Crystal & Case & Functional & Remark & Initial-state contribution to the Ga 1s binding energy shift from the average over Ga atoms in the defect-free film [eV] & ΔE_B(Ga 1s, initial state) with respect to the same site in the defect-free cell [eV] \\
\hline
amorphous Ga-Zn mixed oxide with a molar Ga-to-Zn ratio of 5:1 & Ga atom (bonded to 5 O; to 4 O without the defect; 2.45 Å from the defect) at interstitial H (charge -1; as a hydroxyl; nearest metals Ga at 2.4 Å, Ga at 2.5 Å, Ga at 2.9 Å, Ga at 3.0 Å and Ga at 3.2 Å) & r²SCAN & not checked against measurements; a learned potential made the glass; metals trap two of the electrons; includes a lasting rearrangement of the glass; without the cell's charged background, about 0.2 eV higher per unit of positive charge; with the core hole its sign may differ & -0.08 & -0.34 \\